Compound & Symmetry & Theory & Remark & Result \\
\hline
tetragonal K$_2$MgTiTe$_4$ & I$\bar{4}$2m, no. 121 & r2SCAN & - & hole mass (harmonic mean over directions) 0.830 m_e \\
orthorhombic ordered Cs$_{0.5}$Li$_{0.5}$I & Immm, no. 71 & PBEsol & doubtful & hole mass (harmonic mean over directions) 0.877 m_e \\
rhombohedral AgPbP & R3m, no. 160 & SOGGA & doubtful: the gap is so narrow that the bands may be inverted & hole mass (harmonic mean over directions) 0.247 m_e \\
tetragonal SrBaSi & P4$_2$/mmc, no. 131 & TASK & - & hole mass (harmonic mean over directions) 0.693 m_e \\
orthorhombic ordered NaBr$_{0.25}$Cl$_{0.75}$ & Amm2, no. 38 & PBEsol & doubtful & hole mass (harmonic mean over directions) 2.535 m_e \\
Ba2Sb2Se5 & P21/c & r2SCAN+D3(BJ) & - & hole mass (harmonic mean over directions) 0.635 m_e \\
K2PbSnCl6 & R3 & LDA & - & hole mass (harmonic mean over directions) 0.563 m_e \\
rhombohedral RbB$_2$NbO$_6$ & R$\bar{3}$, no. 148 & r2SCAN & doubtful & hole mass (harmonic mean over directions) 1.995 m_e \\
NaLiCu2Br4 & I222 & r2SCAN & doubtful: it relaxed to a cell whose proportions differ from the given one's by over 8% & hole mass (harmonic mean over directions) 1.305 m_e \\
rhombohedral RhSc$_3$S$_6$ & R$\bar{3}$, no. 148 & r2SCAN & doubtful & hole mass (harmonic mean over directions) 0.491 m_e \\
cubic MgTiAuLi & F$\bar{4}$3m, no. 216 & PBEsol & - & hole mass (harmonic mean over directions) 1.622 m_e; shear modulus (Hill average) 60.91 GPa; Young's modulus (Hill average) 150.0 GPa; elastic constant C11 139.6 GPa; elastic constant C12 69.96 GPa \\
trigonal In$_2$Al$_4$P$_5$Sb & P3m1, no. 156 & PBEsol+D3(BJ) & - & hole mass (harmonic mean over directions) 0.272 m_e \\
hexagonal MgBe$_3$O$_4$ & P6$_3$mc, no. 186 & mBEEF & - & hole mass (harmonic mean over directions) 1.482 m_e; energy of mixing from BeO and MgO in the P63mc structure 75.74 meV/atom \\
Ca2MgSe3 & P-3m1 & SCAN & - & hole mass (harmonic mean over directions) 0.452 m_e \\
hexagonal ScTlSSe & P$\bar{6}$m2, no. 187 & optB88-vdW & - & hole mass (harmonic mean over directions) 0.309 m_e \\
monoclinic Ba$_2$In$_2$O$_5$ & P2$_1$/c, no. 14 & LMBJ & doubtful & hole mass (harmonic mean over directions) 5.138 m_e \\